When the nearest metal to an H on metal at interstitial H (charge -1) in amorphous InGaZnO4 of low density (5.24 g/cm³) is calculated with LAK ΔSCF on r²SCAN geometries (remark: not checked against measurements; a learned potential made the glass; most sites probably have a lower form), the 1σ spread of the Ga 2p core-level binding-energy shift over 10 sites where that atom is Ga is 0.26 eV.